Computed values

We ran r²SCAN+rVV10 on Sr3TaP3O (Pnma) and found that its C11 is 105 GPa, its C12 is 27.9 GPa, its C13 is 22.6 GPa, its C22 is 120 GPa, its C23 is 36.2 GPa and its C33 is 91.4 GPa.
We ran r²SCAN+U+rVV10 on VO₂Te (C2/m, monoclinic) and found that its small-sphere absorption in water over the 400–700 nm range is 22 μm²/μm³ and its small-sphere absorption in water over the 700–1350 nm range is 2.4 μm²/μm³.
We ran r²SCAN+rVV10 on RuO4 (C2/c) and found that its DOS effective mass m_d* of the conduction band is 2.8 m_e, its N_C (300 K) is 1.2e+20 cm^-3, its gap to the next-higher conduction band is 0.02 eV, its hole effective mass m_h* is 5.2 m_e, its DOS effective mass m*_DOS (holes) is 11 m_e and its N_V (300 K) is 9.2e+20 cm^-3.
We ran r²SCAN on Ba₂AgIrO₆ (Fm-3m, cubic) and found that its C11 is 137 GPa, its C12 is 87.5 GPa and its C44 is 44.6 GPa.